| Formula | Case | Theory | Remark | Result |
|---|---|---|---|---|
| tungsten at the coincidence-lattice interface of molybdenum (110) with the nitrogen-terminated (0001) face of WC-type TaN | interfacial solute density of one atom per 1.05 nm², 15:14 surface cells in coincidence at 0.4°, TaN side strained by 1.4% and -0.7% | DFT-r2SCAN | this method missed its lab check; an idealized interface, with no sites tried inside the TaN; may not be fully relaxed; the fracture surfaces are metastable | Rice-Wang strengthening energy per solute atom (positive = strengthening, negative = embrittling), solute remaining on the Mo surface 0.01 eV; ΔW_sep (solute on the Mo fracture surface) 0.00 J m-2 |
| Ru-substituting Mo at the [001] symmetric tilt Σ5 (310) grain boundary in CsCl-type RuAl | 1 solute atom per 0.84 nm² | DFT-PBEsol | not checked against measurements | change in Griffith work of interfacial separation per solute atom (Rice-Wang, negative if embrittling), solute at the energetically preferred site on either fracture surface -0.26 eV |
| Cl substituting for Ti at the coincidence interface of C54 TiSi2(001) with bcc Ta(110) | area per solute atom 1.18 nm², surface unit cell ratio 6:15, rotation angle 10.7°, Ta strain 1.6% and 0.2%, axis convention a < b < c | DFT-r2SCAN | this method missed its lab check; an idealized interface, with no sites tried inside the Ta; the conductor would break within itself first | Rice-Wang strengthening energy per solute atom (positive = strengthening, negative = embrittling), solute remaining on the Ta surface -3.92 eV; ΔW_sep (solute on the Ta fracture surface) -0.53 J m-2 |
| Al at the Σ7 symmetric tilt GB with (321) boundary plane and [-111] rotation axis in fcc Rh | 1 solute atom per 0.81 nm² | DFT-PBEsol | only its sign in r2SCAN was checked against measurements | change in Griffith work of interfacial separation per solute atom (Rice-Wang, negative if embrittling), solute at the energetically preferred site on either fracture surface -0.41 eV |
| N segregated to the (21-31) twin boundary of hcp Ru | 1 solute atom per 0.93 nm² | DFT-PBEsol | only its sign in r2SCAN was checked against measurements | change in Griffith work of interfacial separation per solute atom (Rice-Wang, negative if embrittling), solute at the energetically preferred site on either fracture surface -1.27 eV |
| interfacial Fe in the Cu(111)/Si3N4(0001) coincidence interface (beta polymorph of Si3N4) | interfacial solute density of one atom per 0.50 nm², 9:1 surface cells in coincidence at 0°, Si3N4 side strained by -0.3% and -0.3% | RPBE | the same calculation in r2SCAN missed its lab check; an idealized interface, with no sites tried inside the Si3N4; the conductor would break within itself first; the fracture surfaces are metastable; includes a transfer of charge that parted faces wouldn't have | Δ(2γ_int) per solute atom in the Rice-Wang model, solute on the Si3N4 fracture surface (negative = embrittling) 0.32 eV |
| W-site S at the commensurate WSi2(110)/TaN(0001) heterointerface, with tetragonal WSi2 and Ta-terminated TaN of WC type | interfacial solute density of one atom per 0.71 nm², 4:9 surface cells in coincidence at 0.2°, TaN side strained by 3.1% and 2.3% | DFT-PBEsol | the same calculation in r2SCAN missed its lab check; an idealized interface, with no sites tried inside the TaN; the conductor would break within itself first | Δ(2γ_int) per solute atom in the Rice-Wang model, solute on the WSi2 fracture surface (negative = embrittling) -2.95 eV |
| bcc Mo symmetric tilt Σ9 (114)/[1-10] GB with Sc solute | 1 solute atom per 0.84 nm² | RPBE | only its sign in r2SCAN was checked against measurements | change in Griffith work of interfacial separation per solute atom (Rice-Wang, negative if embrittling), solute at the energetically preferred site on either fracture surface -0.10 eV |
| Al at the Cu(111)/Ru(0001) coincidence interface | area per solute 0.72 nm², surface cell ratio 13:12, relative rotation 16.1°, residual Ru strain -2.7% / -2.7% | DFT-r2SCAN | this method missed its lab check; an idealized interface, with no sites tried inside the Ru; the conductor would break within itself first | Rice-Wang strengthening energy per solute atom (positive = strengthening, negative = embrittling), solute remaining on the Ru surface 0.73 eV; ΔW_sep (solute on the Ru fracture surface) 0.16 J m-2 |
| O in an interstitial site at the commensurate IrAl(110)/TaN(0001) interface, TaN in the WC-type structure with Ta termination | interfacial solute density of one atom per 1.14 nm², 9:16 surface cells in coincidence at 5.9°, TaN side strained by -0.4% and -4.2% | DFT-r2SCAN | this method missed its lab check; an idealized interface, with no sites tried inside the TaN; the host has moments that may be an artifact; the conductor would break within itself first | Δ(2γ_int) per solute atom in the Rice-Wang model, solute on the TaN fracture surface (negative = embrittling) -3.03 eV; change in work of separation per unit area, solute on the TaN fracture surface -0.43 J m-2 |
| interstitial C at the coincidence interface of Si-terminated NiSi2(111) with Ti-terminated TiN(111) | interfacial solute density of one atom per 0.88 nm², 7:12 surface cells in coincidence at 10.9°, TiN side strained by -2.8% and -2.8% | DFT-PBEsol | the same calculation in r2SCAN missed its lab check; an idealized interface, with no sites tried inside the TiN; the conductor would break within itself first | Δ(2γ_int) per solute atom in the Rice-Wang model, solute on the NiSi2 fracture surface (negative = embrittling) 1.03 eV |
| interstitial F at the coincidence interface of Si-terminated CoSi2(111) with β-Si3N4(0001) | one solute atom per 0.49 nm², matched at 4:1 surface cells, rotated by 0°, Si3N4 strained by -1.2% and -1.2% | RPBE | the same calculation in r2SCAN missed its lab check; an idealized interface, with no sites tried inside the Si3N4; the fracture surfaces are metastable; includes a transfer of charge that parted faces wouldn't have | Δ(2γ_int) per solute atom in the Rice-Wang model, solute on the Si3N4 fracture surface (negative = embrittling) -2.19 eV |
| C at the Σ7(111) twist GB in fcc Cu | 1 solute atom per 1.16 nm² | DFT-r2SCAN | only its sign was checked against measurements | change in Griffith work of interfacial separation per solute atom (Rice-Wang, negative if embrittling), solute at the energetically preferred site on either fracture surface 0.26 eV; Δ(2γ_int), solute at its most stable site on either fracture surface 0.04 J m-2 |
| Sb_Si at the (114)[1-10] symmetric tilt grain boundary in C11b WSi2 | 1 solute atom per 0.82 nm² | DFT-r2SCAN | not checked against measurements; the fracture surfaces are metastable | change in Griffith work of interfacial separation per solute atom (Rice-Wang, negative if embrittling), solute at the energetically preferred site on either fracture surface -2.52 eV; Δ(2γ_int), solute at its most stable site on either fracture surface -0.49 J m-2; E_seg^FS (substitutional in bulk WSi2 → lowest-energy site on either fracture surface, negative = bound) -3.55 eV |
| F interstitial solute at the Sigma 5 (310) symmetric tilt grain boundary with tilt axis [001] in CsCl-type NiAl | 1 solute atom per 0.78 nm² | DFT-r2SCAN | not checked against measurements; the host has moments that may be an artifact | change in Griffith work of interfacial separation per solute atom (Rice-Wang, negative if embrittling), solute at the energetically preferred site on either fracture surface -2.58 eV; Δ(2γ_int), solute at its most stable site on either fracture surface -0.53 J m-2; surface binding energy of the solute with respect to an interstitial site in bulk NiAl, most stable site on either fracture surface, negative for binding -4.84 eV |
| manganese at the coincidence interface joining the (111) face of copper to the tantalum-terminated (0001) face of trigonal Ta2N | interfacial solute density of one atom per 0.72 nm², 13:9 surface cells in coincidence at 13.9°, Ta2N side strained by -1.2% and -1.2% | DFT-PBEsol | the same calculation in r2SCAN missed its lab check; an idealized interface, with no sites tried inside the Ta2N; the conductor would break within itself first | Rice-Wang strengthening energy per solute atom (positive = strengthening, negative = embrittling), solute remaining on the Cu surface 0.15 eV |
| carbon at the coincidence-lattice interface of rhodium (111) with the titanium-terminated (111) face of TiN | interfacial solute density of one atom per 1.00 nm², 16:13 surface cells in coincidence at 13.9°, TiN side strained by -0.4% and -0.4% | DFT-r2SCAN | this method missed its lab check; an idealized interface, with no sites tried inside the TiN; the conductor would break within itself first | Rice-Wang strengthening energy per solute atom (positive = strengthening, negative = embrittling), solute remaining on the Rh surface 0.00 eV; ΔW_sep (solute on the Rh fracture surface) 0.00 J m-2 |
| carbon at the coincidence-lattice interface of copper (111) with the oxygen-terminated (0001) face of α-quartz SiO2 | interfacial solute density of one atom per 0.66 nm², 4:1 surface cells in coincidence at 0°, SiO2 side strained by 2.8% and 2.8% | DFT-r2SCAN | this method missed its lab check; an idealized interface, with no sites tried inside the SiO2; a lower, rearranged form isn't counted; the fracture surfaces are metastable; the conductor would break within itself first; the bare oxygen-rich face may have a lower form | Rice-Wang strengthening energy per solute atom (positive = strengthening, negative = embrittling), solute remaining on the Cu surface -0.69 eV; ΔW_sep (solute on the Cu fracture surface) -0.17 J m-2 |
| interstitial N at the coincidence interface of RuAl(110) with Si-terminated 3C-SiC(111) | interfacial solute density of one atom per 1.64 nm², 13:20 surface cells in coincidence at 16.1°, SiC side strained by 0.8% and -1.3% | DFT-r2SCAN | this method missed its lab check; an idealized interface, with no sites tried inside the SiC | Δ(2γ_int) per solute atom in the Rice-Wang model, solute on the RuAl fracture surface (negative = embrittling) 0.08 eV; change in work of separation per unit area, solute on the RuAl fracture surface 0.01 J m-2 |
| Ti at the coincidence interface of Ru(0001) with Ti-terminated TiN(111) | one solute atom per 1.01 nm², matched at 16:13 surface cells, rotated by 13.9°, TiN strained by 0.3% and 0.3% | DFT-r2SCAN | this method missed its lab check; an idealized interface, with no sites tried inside the TiN; the conductor would break within itself first | Rice-Wang strengthening energy per solute atom (positive = strengthening, negative = embrittling), solute remaining on the Ru surface -0.39 eV; ΔW_sep (solute on the Ru fracture surface) -0.06 J m-2 |
| theta-phase CuAl2, (101)[010] symmetric tilt GB, Ni on Cu site | 1 solute atom per 0.92 nm² | DFT-r2SCAN | not checked against measurements; a lower structure of the clean boundary exists | change in Griffith work of interfacial separation per solute atom (Rice-Wang, negative if embrittling), solute at the energetically preferred site on either fracture surface 0.12 eV; Δ(2γ_int), solute at its most stable site on either fracture surface 0.02 J m-2; E_seg^FS (substitutional in bulk CuAl2 → lowest-energy site on either fracture surface, negative = bound) 0.01 eV |
| interstitial F at the Si-terminated CoSi2(111)–Ta-terminated WC-type TaN(0001) coincidence boundary | interfacial solute density of one atom per 0.86 nm², 7:12 surface cells in coincidence at 10.9°, TaN side strained by -2.2% and -2.2% | RPBE | the same calculation in r2SCAN missed its lab check; an idealized interface, with no sites tried inside the TaN; the conductor would break within itself first | Δ(2γ_int) per solute atom in the Rice-Wang model, solute on the TaN fracture surface (negative = embrittling) -3.24 eV |
| hydrogen interstitial at the coincident-site interface joining B20 CoSi(001) to the Ti-terminated TiN(111) face | interfacial solute density of one atom per 1.15 nm², 6:15 surface cells in coincidence at 0°, TiN side strained by 1.5% and -2.4% | DFT-r2SCAN | this method missed its lab check; an idealized interface, with no sites tried inside the TiN; the host has moments that may be an artifact; the interface was relaxed in a higher electronic state; the conductor would break within itself first | Δ(2γ_int) per solute atom in the Rice-Wang model, solute on the TiN fracture surface (negative = embrittling) -1.16 eV; change in work of separation per unit area, solute on the TiN fracture surface -0.16 J m-2 |
| Cl at the coincidence interface of Mo(110) with β-Si3N4(0001) | one solute atom per 1.05 nm², matched at 15:2 surface cells, rotated by 19.5°, Si3N4 strained by 3.6% and 1.5% | DFT-PBEsol | the same calculation in r2SCAN missed its lab check; an idealized interface, with no sites tried inside the Si3N4; the fracture surfaces are metastable | Rice-Wang strengthening energy per solute atom (positive = strengthening, negative = embrittling), solute remaining on the Mo surface -2.95 eV |